Within GGA-PBEsol, boundary diffusion of Co in hcp Ru along the (10-11)[1-210] symmetric tilt boundary (remark: the same calculation in r2SCAN missed its lab check) is found to have an energy of Co in the substitutional position above its ground-state configuration there of 0.00 eV, an energy difference between the substitutional Co–vacancy pair on Ru sites and the most stable state of Co there of 2.18 eV and a relative energy of the Co interstitial or interstitialcy, referenced to the most stable Co state there of 4.35 eV. Within RPBE, Co diffusion along the Rh(111)/Ti-terminated TiN(111) coincidence interface (commensurate 16:13 interface supercell, rotated 13.9°, TiN strained -0.4%/-0.4%) (remark: the same calculation in r2SCAN missed its lab check; an idealized interface) is found to have an energy of Co in the substitutional position above its ground-state configuration there of 0.00 eV and an energy difference between the substitutional Co–vacancy pair on Rh sites and the most stable state of Co there of 1.35 eV. Co diffusion along the coincidence interface of Cu(001) with TiN(001) (commensurate 13:9 interface supercell, rotated 33.7°, TiN strained 1.5%/1.5%) was studied in GGA-PBEsol (remark: the same calculation in r2SCAN missed its lab check; an idealized interface), where its energy of Co in the substitutional position above its ground-state configuration there equals 0.00 eV and its energy difference between the substitutional Co–vacancy pair on Cu sites and the most stable state of Co there equals 0.31 eV.